DFT results

indium gallium zinc oxide (P2/m), N atom occupying an O lattice site, with its cations ordered, on the O site with 3 In + 1 Zn neighbours at a mean 2.12 Å, net spin 0 μB at charge +5 and 1 μB at charge +4 / HISS (remark: it has rearranged away from the named sites; an unsure charge correction; such values missed their lab check) / emission FWHM at 0 K for electron capture in charge state +5 0.59 eV
gas-phase reaction In(acnac) → In + acnac, acnac: 4-methylamino-3-penten-2-onato / a collision-limit estimate on CCSD(T)//PBE0-D3(BJ) (remark: not checked against measurements; spin-orbit coupling is treated only roughly) / log10 of an upper bound on the high-pressure rate constant in s⁻¹ at 200 °C -21.0 / log10 of an upper bound on the high-pressure rate constant in s⁻¹ at 300 °C -14.4 / log10 of an upper bound on the high-pressure rate constant in s⁻¹ at 400 °C -9.7
bare TiN(100), reaction Ru(EtCp)2 → C14H17Ru* + H* (by C-H scission, on the surface's metal atoms; Ru(EtCp)2 = bis(ethylcyclopentadienyl)ruthenium) at a full inhibitor layer of thiophene (bound by thiophene → C4H3S* + ½ H2; 3.9 per nm²), less one molecule per cell,, 1.78 nm² cell / optB88-vdW//r²SCAN+rVV10 (remark: not checked against measurements; other bonds change too) / ΔE_rxn (separated reactants → adsorbed products) 0.01 eV
Al(N(CH₃)₂)2F surface species on the Al-terminated (110) facet of Al₃Ta / optB88-vdW//rev-vdW-DF2 (remark: the same calculation in rev-vdW-DF2 missed its lab check on binding energies) / harmonic free energy of adsorption at 10 Pa and 200 °C -1.53 eV / harmonic free energy of adsorption at 10 Pa and 300 °C -1.21 eV / harmonic free energy of adsorption at 10 Pa and 400 °C -0.89 eV
a-SiN:H with 20 at.% H (Si₄₄N₆₂H₂₆ model), reaction Si-N + NH3 → Si-NH2 + H-N of one molecule with one Si-N bond, at one 1.75 Å bond picked as typical, with the attacked Si bonded to 4 N, and the leaving N to 3 Si at angles of 116° and 125° to the bond / r²SCAN+rVV10 (remark: the glass is a bond-switching model) / ΔZPE of the pre-reaction complex (vs. free molecule + bare glass) 0.11 eV
single K atom on freestanding 1H-TaS₂ monolayer with an S divacancy formed by removing the top and bottom S atoms of one column / r²SCAN+rVV10 on rev-vdW-DF2 geometries (remark: not checked against measurements; noisy, as this method makes the sheet falsely magnetic) / energy barrier for passing through the monolayer from the landing site 4.45 eV
vanadium dibromide (C2/m) / r²SCAN+rVV10//rev-vdW-DF2 (remark: open d shells are described poorly without a U; on a k-mesh that can miss the band edges) / theoretical band-gap energy 2.23 eV
β-Ga₂O₃(-201) slab in vacuum (6 cation layers, bulk space group C2/m), indexed on a 12.2 × 3.0 × 5.8 Å cell, 2×1 cell, with 1 NH3 taken up on each face per 45 Å² cell / r²SCAN+rVV10 (remark: not checked against measurements; sensitive to the arrangement of H) / average Bader charge per cation in cation layer 1 from the higher-E_vac surface 1.92 e / average Bader charge per cation in cation layer 2 from the higher-E_vac surface 1.94 e / average Bader charge per cation in cation layer 3 from the higher-E_vac surface 1.95 e / average Bader charge per cation in cation layer 4 from the higher-E_vac surface 1.95 e / average Bader charge per cation in cation layer 5 from the higher-E_vac surface 1.94 e / average Bader charge per cation in cation layer 6 from the higher-E_vac surface 1.92 e